With GGA-PBEsol, we obtain for Ge₅Si₃ (P3m1, #156) (+1.2% strain applied along the [11̄00] axis) an energy relative to the unstrained cell of 1.374 meV/atom and a uniaxial stress, positive in tension of 1.693 GPa.